DFT results

| Formula | Symmetry | System | Functional | Remark | Effective mass of electrons [mₑ] | expt. |
|---|---|---|---|---|---|---|
| Pb4STe3 | R-3m | +1.5% biaxial strain in the (0001) plane | r²SCAN | - | 0.53 | - |
| C10H14N4NiO10 | P-1 | - | HSEsol | doubtful | 6.02 | - |
| magnesium metasilicate (MgSiO3) | P21/c | +1% biaxial strain in the (100) plane | r²SCAN+D3(BJ) | - | 0.44 | - |
| NbFeBiSrO6 | R3 | - | r²SCAN | - | 1.42 | - |
| wurtzite ZnO | P63mc | +2.25% shear strain between [11-20] and [1-100] | PBEsol | - | 0.14 | unstrained ZnO (P63mc): electron mass = 0.24 m_e (298 K) |
| C34H44 | P-1 | - | BEEF-vdW | - | 5.40 | - |
| lead metaborate (PbB2O4) | Cccm | - | PBEsol | doubtful | 1.04 | - |
| BaCdS2O8 | R-3 | - | r²SCAN | - | 0.61 | - |
| C10H22Cl4Se2Sn | C2/c | at 1 GPa | r²SCAN+D3(BJ) | doubtful | 4.21 | - |
| BiTlF6 | R-3 | - | HSE06 | - | 1.47 | - |
| SnZrSr2O6 | Pmm2 | - | HSE06 | - | 0.36 | - |
| cubic perovskite potassium trifluoronickelate | - | - | PBEsol | - | 2.19 | - |
| TiBaS4 | C2/c | -1% biaxial strain in the (100) plane | WC | doubtful | 2.45 | - |
| mercury(II) selenide (HgSe) | P3221 | +0.8% uniaxial strain along [1-100] | TASK | - | 0.52 | unstrained HgSe (zinc blende, F-43m): electron mass = 0.03 m_e |
| Si2GeC3 | Cm | +1.6% biaxial strain in the (100) plane | PBEsol | doubtful | 0.39 | - |
| ilmenite cadmium metastannate | R-3 | -2.4% uniaxial strain along [1-100] | HSE06 | - | 0.23 | - |
| Lu2Pb2O5 | P4/mmm | - | WC | - | 0.25 | - |
| RbLi2BrCl2 | Immm | -0.8% uniaxial strain along [010] | PBEsol | - | 0.39 | - |
| AlWO4 | C2/m | +2.4% biaxial strain in the (001) plane | r²SCAN | doubtful | 4.18 | - |
| AgNa2LiO2 | I4/mmm | - | PBEsol | - | 1.06 | - |
| PdZrHfS6 | P1 | +2% biaxial strain in the (010) plane, other dimensions held | HLE16 | doubtful | 0.92 | - |
| MgSrO4 | C2 | - | PBEsol | - | 1.33 | - |
| C2N2O6S2 | C2/c | - | rVV10 | - | 3.10 | - |
| AlInPSb | Pmc21 | - | r²SCAN | doubtful | 0.28 | - |